With mTASK, we obtain for WMoO6 (R3m, rhombohedral) (-1.5% biaxial strain in the (0001) plane, other dimensions held) (remark: doubtful) a hole mass (harmonic mean over directions) of 1.577 m_e.

With LDA, we obtain for NbTa2Fe3 (P4/mmm, tetragonal) a lowest optical phonon at the zone centre (negative if imaginary) of 73.53 cm⁻¹.

With HSE06, we obtain for W2CoPt2Si4 (P3m1, trigonal) a formation energy of 0.0 eV per atom.

Calculations on Zr3Ge4 (Cmcm, orthorhombic) (+2% biaxial strain in the (100) plane) with AM05 yield a density of states within about 0.4 eV of the Fermi level of 0.431 states/eV per atom.

With LDA, we obtain for Co2PtNi (Amm2, orthorhombic) a largest spin moment on one atom of 1.685 μB.

Calculations on GeSiC (Ima2) (at 4.5 GPa) with r2SCAN yield a longest distance from Ge to its first shell of neighbours of 2.120 Å and a change in volume of -3.924 %.

Calculations on MgZnO2 (Pmmn, orthorhombic) with HSE06@PBE yield a computed band gap of 4.3 eV. Experiment gives Mg0.5Zn0.5O (alloy) a band gap of 4.5 eV (film).

With MACE-MPA-0 (machine-learned potential), we obtain for LaLuAsBi (R3m) a volume of 30 Å³ per atom.

With PBE0, we obtain for cadmium metagermanate (R-3c, rhombohedral) a computed band gap of 3.6 eV.

With PBEsol, we obtain for diiron silicide (P4/mmm, tetragonal) (spins ferromagnetic) a volume of 10 Å³ per atom.

Calculations on Ti2Rh2GaAl (P-6m2) with HSE06 yield a volume of 14 Å³ per atom.

With PBEsol, we obtain for TiNi4Zn2Ge (Immm) a bulk modulus of 173 GPa.

Calculations on Be4Mg2SeTe5 (Cm, monoclinic) with LAK yield a computed band gap of 2.8 eV.

With SevenNet-0 (machine-learned potential), we obtain for RhNiCuPt2 (P3m1) (at 3 GPa) a volume of 15 Å³ per atom.

With PBEsol, we obtain for magnesium tin nitride (Cm, monoclinic) a mean electron effective mass of 0.11 electron masses.

With EAM (force field), we obtain for Ti3Co2Au3 (P-62m, hexagonal) a volume of 16 Å³ per atom.

Calculations on tetragonal yttrium orthoniobate (+2% biaxial strain in the (001) plane, other dimensions held) with r2SCAN yield an onset of strong absorption (10 per μm) of 4.679 eV, a reflectance at 589 nm of 14.33 %, a refractive index at 589 nm of 2.218, an extinction coefficient at 589 nm of 0.000, a refractive index at 193 nm of 2.507 and an extinction coefficient at 193 nm of 0.844.

Calculations on C5N4 (R3c, rhombohedral) (+3% biaxial strain in the (11-20) plane) with rev-vdW-DF2 yield a computed smallest direct gap of 5.756 eV.

Calculations on HfAu4Zn (F-43m, cubic) (on the lattice of HfCu4Zn) with PET-OMat-S (machine-learned potential) yield a shear modulus (Hill average) of 125.2 GPa, a Young's modulus (Hill average) of 350.1 GPa, an elastic constant C11 of 663.1 GPa, an elastic constant C12 of 525.7 GPa, an elastic constant C44 of 187.1 GPa and a Poisson's ratio (Hill average) of 0.398.

With SCAN+rVV10, we obtain for C9H10As2 (P2_1, monoclinic) (remark: doubtful: it includes the strain energy of another functional's geometry) a formation energy of 0.1 eV per atom.

Calculations on TiIrCo4 (F-43m, cubic) (-1.2% uniaxial strain along [001]) with PET-OMat-S (machine-learned potential) yield an energy relative to the unstrained cell of 1.169 meV/atom and a uniaxial stress, positive in tension of -2.601 GPa.

Calculations on C6H6S6 (P2_1/c, monoclinic) (+2.4% uniaxial strain along [010], other dimensions held) with rVV10 yield a hole mass (harmonic mean over directions) of 3.360 m_e, an energy relative to the unstrained cell of 0.572 meV/atom and a uniaxial stress, positive in tension of 0.429 GPa.

Calculations on Ba3ZrTi2O9 (Pmm2, orthorhombic) (+1% biaxial strain in the (010) plane) with PBEsol yield a volume of 14 Å³ per atom.

Calculations on CsCrTe2 (R3m, rhombohedral) (at 0.5 GPa) with PBEsol yield a lattice constant a of 4.107 Å, a lattice constant c of 25.20 Å, a density of 5.957 g/cm³, a mean distance to the nearest neighbour of 2.973 Å, a shortest distance from Te to its first shell of neighbours of 2.741 Å and a longest distance from Te to its first shell of neighbours of 2.749 Å.

Calculations on Ti6GaSi (P-6m2, hexagonal) with AM05 yield a density of states within about 0.2 eV of the Fermi level of 0.741 states/eV per atom.

With PBEsol, we obtain for ZrAgSn (P-62m, hexagonal) (remark: doubtful) a density of states within about 0.2 eV of the Fermi level of 0.596 states/eV per atom.

With r2SCAN, we obtain for HfTi2Cu4Si4 (Imm2, orthorhombic) (+0.5% biaxial strain in the (010) plane) a longest distance from Cu to its first shell of neighbours of 2.464 Å and a strain normal to the (010) plane of -0.442 %.

With PBEsol, we obtain for MnFe5PtPd (Amm2, orthorhombic) a volume of 13 Å³ per atom.

Calculations on Pd2AgCu2In (P-6m2, hexagonal) with PBEsol yield a formation energy of -0.1 eV per atom.

Calculations on Pd3PtNi6 (Cm, monoclinic) (Cm order with 36% unlike pairs) with HISS (remark: doubtful: it includes the strain energy of another functional's geometry) yield an energy relative to the Pm order with 54% unlike pairs of -11.27 meV/atom.

With rev-vdW-DF2, we obtain for W4Se5Te3 (Cm) (+2.4% uniaxial strain along [010]) (remark: doubtful) a mean electron effective mass of 0.55 electron masses.

With HSE06, we obtain for Ni5Co2Sn (I4/mmm, tetragonal) (at 2.5 GPa) a net magnetic moment of 0.9 μB per atom.